Simulation summary

compound, space group, system, functional, remark, result
HfZr₂Se₆, P3̄m1, conduction electrons, r2SCAN + SOC, "The undoped crystal's own electrons and holes change the coefficient by 10 μV/K or more up to 10¹⁹ per cm³ at 600 K and up to 10¹⁹ at 900 K, and the second set's often at heavier doping and lower temperature too. Those values hang on the gap, and on giving electrons and holes the same relaxation time. r2SCAN usually makes a gap too narrow. HSE06 gives these bands a gap of 0.82 eV", thermoelectric power at 900 K and a carrier density of 1e+18 cm⁻³ -21 uV/K; thermoelectric power at 900 K and a carrier density of 1e+19 cm⁻³ -211 uV/K; thermoelectric power at 900 K and a carrier density of 1e+20 cm⁻³ -319 uV/K; thermoelectric power at 900 K and a carrier density of 1e+21 cm⁻³ -150 uV/K
K₄CdBr₆, R3̄c, conduction electrons, HSE06 + SOC, -, thermoelectric power at 900 K and a carrier density of 1e+18 cm⁻³ -527 uV/K; thermoelectric power at 900 K and a carrier density of 1e+19 cm⁻³ -330 uV/K; thermoelectric power at 900 K and a carrier density of 1e+20 cm⁻³ -149 uV/K
L12 YAl₃, -, p-type conduction, r2SCAN + SOC, "The undoped crystal's own electrons and holes change the coefficient by 10 μV/K or more up to 10²¹ per cm³ at 300 K, up to 10²¹ at 600 K and up to 10²¹ at 900 K, and the second set's often at heavier doping and lower temperature too. Those values, of which some even have their sign reversed, hang on the overlap, and on giving electrons and holes the same relaxation time. r2SCAN can close a real gap. HSE06 gives these bands no gap", thermoelectric power at 900 K and a carrier density of 1e+18 cm⁻³ -1 uV/K; thermoelectric power at 900 K and a carrier density of 1e+19 cm⁻³ -1 uV/K; thermoelectric power at 900 K and a carrier density of 1e+20 cm⁻³ -1 uV/K; thermoelectric power at 900 K and a carrier density of 1e+21 cm⁻³ -2 uV/K
Sr3MgTa2O9, P-3m1, electrons, r2SCAN + SOC, -, thermoelectric power at 900 K and a carrier density of 1e+18 cm⁻³ -677 uV/K; thermoelectric power at 900 K and a carrier density of 1e+19 cm⁻³ -480 uV/K; thermoelectric power at 900 K and a carrier density of 1e+20 cm⁻³ -293 uV/K; thermoelectric power at 900 K and a carrier density of 1e+21 cm⁻³ -146 uV/K
MoO3, Pnma, electrons, HSE06 + SOC, -, thermoelectric power at 900 K and a carrier density of 1e+18 cm⁻³ -725 uV/K; thermoelectric power at 900 K and a carrier density of 1e+19 cm⁻³ -527 uV/K; thermoelectric power at 900 K and a carrier density of 1e+20 cm⁻³ -329 uV/K; thermoelectric power at 900 K and a carrier density of 1e+21 cm⁻³ -136 uV/K
Bi₆Ti₃TeO₁₈, P1, p-type conduction, r2SCAN + SOC, "The holes are so heavy that they may hop rather than move in bands, which the calculation assumes", thermoelectric power at 900 K and a carrier density of 1e+18 cm⁻³ 818 uV/K; thermoelectric power at 900 K and a carrier density of 1e+19 cm⁻³ 619 uV/K; thermoelectric power at 900 K and a carrier density of 1e+20 cm⁻³ 421 uV/K; thermoelectric power at 900 K and a carrier density of 1e+21 cm⁻³ 221 uV/K
NaPd₃Si₂, Imm2, p-type conduction, HSE06 + SOC, -, thermoelectric power at 900 K and a carrier density of 1e+18 cm⁻³ -16 uV/K; thermoelectric power at 900 K and a carrier density of 1e+19 cm⁻³ -16 uV/K; thermoelectric power at 900 K and a carrier density of 1e+20 cm⁻³ -16 uV/K; thermoelectric power at 900 K and a carrier density of 1e+21 cm⁻³ -15 uV/K
ScHCl, R3̄m, p-type conduction, r2SCAN + SOC, "The undoped crystal's own electrons and holes change the coefficient by 10 μV/K or more up to 10²⁰ per cm³ at 300 K, up to 10²¹ at 600 K and up to 10²¹ at 900 K, and the second set's often at heavier doping and lower temperature too. Those values, of which some even have their sign reversed, hang on the overlap, and on giving electrons and holes the same relaxation time. r2SCAN can close a real gap. HSE06 gives these bands no gap", thermoelectric power at 900 K and a carrier density of 1e+18 cm⁻³ -40 uV/K; thermoelectric power at 900 K and a carrier density of 1e+19 cm⁻³ -40 uV/K; thermoelectric power at 900 K and a carrier density of 1e+20 cm⁻³ -37 uV/K; thermoelectric power at 900 K and a carrier density of 1e+21 cm⁻³ 2 uV/K
CsH₅P₂O₆, C2/c, p-type conduction, r2SCAN + SOC, "The holes are so heavy that they may hop rather than move in bands, which the calculation assumes", thermoelectric power at 900 K and a carrier density of 1e+18 cm⁻³ 828 uV/K; thermoelectric power at 900 K and a carrier density of 1e+19 cm⁻³ 630 uV/K; thermoelectric power at 900 K and a carrier density of 1e+20 cm⁻³ 432 uV/K; thermoelectric power at 900 K and a carrier density of 1e+21 cm⁻³ 233 uV/K
AgH₃C₅O₃S, P1̄, conduction electrons, HSE06 + SOC, "The electrons are so heavy that they may hop rather than move in bands, which the calculation assumes", thermoelectric power at 900 K and a carrier density of 1e+18 cm⁻³ -740 uV/K; thermoelectric power at 900 K and a carrier density of 1e+19 cm⁻³ -541 uV/K; thermoelectric power at 900 K and a carrier density of 1e+20 cm⁻³ -342 uV/K; thermoelectric power at 900 K and a carrier density of 1e+21 cm⁻³ -133 uV/K
Ba₃Y₄O₉, R32, conduction electrons, r2SCAN + SOC, -, thermoelectric power at 900 K and a carrier density of 1e+18 cm⁻³ -748 uV/K; thermoelectric power at 900 K and a carrier density of 1e+19 cm⁻³ -550 uV/K; thermoelectric power at 900 K and a carrier density of 1e+20 cm⁻³ -353 uV/K; thermoelectric power at 900 K and a carrier density of 1e+21 cm⁻³ -158 uV/K
SrSn2As2, R-3m, holes, r2SCAN + SOC, "The undoped crystal's own electrons and holes change the coefficient by 10 μV/K or more up to 10¹⁹ per cm³ at 300 K, up to 10²⁰ at 600 K and up to 10²⁰ at 900 K, and the second set's often at heavier doping and lower temperature too. Those values, of which some even have their sign reversed, hang on the gap, and on giving electrons and holes the same relaxation time. r2SCAN usually makes a gap too narrow. HSE06 gives these bands a gap of 0.03 eV", thermoelectric power at 900 K and a carrier density of 1e+18 cm⁻³ -69 uV/K; thermoelectric power at 900 K and a carrier density of 1e+19 cm⁻³ -53 uV/K; thermoelectric power at 900 K and a carrier density of 1e+20 cm⁻³ 82 uV/K
KBO₂, R3̄c, p-type conduction, r2SCAN + SOC, -, thermoelectric power at 900 K and a carrier density of 1e+18 cm⁻³ 781 uV/K; thermoelectric power at 900 K and a carrier density of 1e+19 cm⁻³ 582 uV/K; thermoelectric power at 900 K and a carrier density of 1e+20 cm⁻³ 384 uV/K; thermoelectric power at 900 K and a carrier density of 1e+21 cm⁻³ 186 uV/K
Ba₃CaBi₂O₉, P3̄m1, conduction electrons, r2SCAN + SOC, "The undoped crystal's own electrons and holes change the coefficient by 10 μV/K or more up to 10¹⁸ per cm³ at 600 K and up to 10¹⁹ at 900 K, and the second set's often at heavier doping and lower temperature too. Those values hang on the gap, and on giving electrons and holes the same relaxation time. r2SCAN usually makes a gap too narrow. HSE06 gives these bands a gap of 1.38 eV", thermoelectric power at 900 K and a carrier density of 1e+18 cm⁻³ -233 uV/K; thermoelectric power at 900 K and a carrier density of 1e+19 cm⁻³ -231 uV/K; thermoelectric power at 900 K and a carrier density of 1e+20 cm⁻³ -107 uV/K
BaAl2Te2Se2, Cccm, electrons, HSE06 + SOC, -, thermoelectric power at 900 K and a carrier density of 1e+18 cm⁻³ -559 uV/K; thermoelectric power at 900 K and a carrier density of 1e+19 cm⁻³ -363 uV/K; thermoelectric power at 900 K and a carrier density of 1e+20 cm⁻³ -193 uV/K; thermoelectric power at 900 K and a carrier density of 1e+21 cm⁻³ -90 uV/K
AgBi3O2(PO4)2, P1, holes, HSE06 + SOC, -, thermoelectric power at 900 K and a carrier density of 1e+18 cm⁻³ 759 uV/K; thermoelectric power at 900 K and a carrier density of 1e+19 cm⁻³ 560 uV/K; thermoelectric power at 900 K and a carrier density of 1e+20 cm⁻³ 362 uV/K; thermoelectric power at 900 K and a carrier density of 1e+21 cm⁻³ 160 uV/K
TmMgSn, I4/mmm, conduction electrons, HSE, -, thermoelectric power at 900 K and a carrier density of 1e+18 cm⁻³ -1 uV/K; thermoelectric power at 900 K and a carrier density of 1e+19 cm⁻³ -1 uV/K; thermoelectric power at 900 K and a carrier density of 1e+20 cm⁻³ -1 uV/K; thermoelectric power at 900 K and a carrier density of 1e+21 cm⁻³ -2 uV/K
Rh2Se3, Pbcn, electrons, r2SCAN + SOC, "The undoped crystal's own electrons and holes change the coefficient by 10 μV/K or more up to 10²⁰ per cm³ at 300 K, up to 10²¹ at 600 K and up to 10²¹ at 900 K, and the second set's often at heavier doping and lower temperature too. Those values hang on the overlap, and on giving electrons and holes the same relaxation time. r2SCAN can close a real gap. HSE06 gives these bands a gap of 0.20 eV", thermoelectric power at 900 K and a carrier density of 1e+18 cm⁻³ -4 uV/K; thermoelectric power at 900 K and a carrier density of 1e+19 cm⁻³ -6 uV/K; thermoelectric power at 900 K and a carrier density of 1e+20 cm⁻³ -23 uV/K; thermoelectric power at 900 K and a carrier density of 1e+21 cm⁻³ -112 uV/K
MgHfO₃, R3̄, p-type conduction, r2SCAN + SOC, -, thermoelectric power at 900 K and a carrier density of 1e+18 cm⁻³ 906 uV/K; thermoelectric power at 900 K and a carrier density of 1e+19 cm⁻³ 708 uV/K; thermoelectric power at 900 K and a carrier density of 1e+20 cm⁻³ 510 uV/K; thermoelectric power at 900 K and a carrier density of 1e+21 cm⁻³ 311 uV/K
HfZr₃O₈, P1, p-type conduction, r2SCAN + SOC, -, thermoelectric power at 900 K and a carrier density of 1e+18 cm⁻³ 828 uV/K; thermoelectric power at 900 K and a carrier density of 1e+19 cm⁻³ 629 uV/K; thermoelectric power at 900 K and a carrier density of 1e+20 cm⁻³ 432 uV/K; thermoelectric power at 900 K and a carrier density of 1e+21 cm⁻³ 244 uV/K
NaC3H2O3N3·H2O, P-1, electrons, HSE06 + SOC, "The electrons are so heavy that they may hop rather than move in bands, which the calculation assumes", thermoelectric power at 900 K and a carrier density of 1e+18 cm⁻³ -770 uV/K; thermoelectric power at 900 K and a carrier density of 1e+19 cm⁻³ -572 uV/K; thermoelectric power at 900 K and a carrier density of 1e+20 cm⁻³ -374 uV/K; thermoelectric power at 900 K and a carrier density of 1e+21 cm⁻³ -177 uV/K
Sr3Al3Ge2SbO14, P321, holes, HSE06 + SOC, "The holes are so heavy that they may hop rather than move in bands, which the calculation assumes", thermoelectric power at 900 K and a carrier density of 1e+18 cm⁻³ 842 uV/K; thermoelectric power at 900 K and a carrier density of 1e+19 cm⁻³ 644 uV/K; thermoelectric power at 900 K and a carrier density of 1e+20 cm⁻³ 446 uV/K; thermoelectric power at 900 K and a carrier density of 1e+21 cm⁻³ 247 uV/K
RbY₂CuS₄, Cmcm, conduction electrons, HSE06 + SOC, -, thermoelectric power at 900 K and a carrier density of 1e+18 cm⁻³ -614 uV/K; thermoelectric power at 900 K and a carrier density of 1e+19 cm⁻³ -417 uV/K; thermoelectric power at 900 K and a carrier density of 1e+20 cm⁻³ -225 uV/K; thermoelectric power at 900 K and a carrier density of 1e+21 cm⁻³ -67 uV/K
hexagonal La(OH)₃, -, p-type conduction, HSE06 + SOC, -, thermoelectric power at 900 K and a carrier density of 1e+18 cm⁻³ 701 uV/K; thermoelectric power at 900 K and a carrier density of 1e+19 cm⁻³ 503 uV/K; thermoelectric power at 900 K and a carrier density of 1e+20 cm⁻³ 309 uV/K; thermoelectric power at 900 K and a carrier density of 1e+21 cm⁻³ 142 uV/K